First-principles data

| crystal | space group | case | method | remark | result |
|---|---|---|---|---|---|
| RuSiY | P4/nmm | - | PBEsol | - | formation energy -0.86 eV per atom |
| PtSnY (10-10) | P-62m | 19.3 Å film | HSE06 | doubtful: it includes the strain energy of another functional's geometry | surface energy 1.40 J/m² |
| Rh2SnY | P4/mmm | Pb_Sn defect, 1 in 8 | PBEsol | - | density of states within about 0.4 eV of the Fermi level 0.589 states/eV per atom |
| Al3Ir2La | P6/mmm | Sr_La defect, 1 in 6 | r2SCAN-L | doubtful: it includes the strain energy of another functional's geometry | substitution energy 1.06 eV |
| PdCd | P4/mmm | neutral Pd vacancy, 32-atom cell | r2SCAN | - | density of states within about 0.4 eV of the Fermi level 0.289 states/eV per atom |
| Fe6Co | - | (11-20) film, about 10 Å thick ({321} on the underlying cubic axes), with Ru for the outermost Fe | HSE06 | - | calculated band gap 0.00 eV |
| AgSr8 (001) | I4/mmm | 8.8 Å film | HISS | doubtful | density of states within about 0.2 eV of the Fermi level 0.863 states/eV per atom |
| As2C2HfTa3 | P3m1 | Pb_As defect (next to 3 Hf and 3 Ta), 1 in 8 | PET-OMat-S (machine-learned potential) | - | substitution energy 2.68 eV |
| AsGeW | C2/m | Ge_i^× defect, 36-atom cell | r2SCAN | doubtful: the result may have an error that comes from the set-up or the analysis | largest shift of a host atom 1.946 Å |
| Han purple (BaCuSi2O6) | I4/mmm | v_Si^× defect, 40-atom cell | PBEsol | - | net spin moment of the cell 0.000 μB; largest spin moment on one atom 0.059 μB |
| IrNi | I41/amd | - | SevenNet-0 (machine-learned potential) | - | shear modulus (Hill average) 52.11 GPa; Young's modulus (Hill average) 147.2 GPa; elastic constant C11 315.8 GPa; elastic constant C12 248.8 GPa; elastic constant C13 268.6 GPa; elastic constant C33 315.9 GPa |
| Au6La (001) | C2/c | 8.9 Å film | PBEsol | - | work function 4.88 eV |
| ordered PtSe1.2Te0.8 | P-3m1 | - | HSE06+D3(BJ) | - | density of states within about 0.4 eV of the Fermi level 0.255 states/eV per atom |
| Cr8Ru (110) | I4/mmm | 18.1 Å film | HSE12 | - | density of states within about 0.2 eV of the Fermi level 0.516 states/eV per atom |
| C4HfSiTi2 | P3m1 | Zr_Ti defect (site 1 of 2), 1 in 8 | vdW-DF-cx | - | calculated widest gap near the Fermi level 0.772 eV; calculated gap between filled and empty levels 0.772 eV |
| PdSb5Ti10 | C2 | v_Ti^× defect (6-fold site), 32-atom cell | r2SCAN | - | density of states within about 0.4 eV of the Fermi level 0.947 states/eV per atom |
| Mo8Nb | I4/mmm | C_i^× defect, 27-atom cell | r2SCAN | - | density of states within about 0.4 eV of the Fermi level 0.591 states/eV per atom |
| Ti3Ta2Ru4Co | P4mm | (110) surface, 6.4 Å film | PBEsol | - | work function 4.60 eV |
| CsKS (100) | P4/nmm | 7.6 Å film | HSEsol | - | ionization potential 3.33 eV |
| CoPt6In | Pmmm | Ru substituting for Co, 1 in 4 | PBEsol | - | substitution energy 0.47 eV |
| AsGeNb (100) | P4/nmm | 8.9 Å film | r2SCAN+D3(BJ) | - | density of states within about 0.2 eV of the Fermi level 0.458 states/eV per atom |
| GaS | R-3m | Fe substituting for S, 1 in 26 | rVV10 | - | net spin moment of the cell 2 μB; largest spin moment on one atom 2.282 μB |
| N6PSbZn4 | Cm | - | MS-B86bl | - | volume 11.9 Å³ per atom |
| IrSn4 | - | (100)-oriented film, about 13 Å thick, with Pb for the outermost Sn | PBEsol | - | work function 3.88 eV |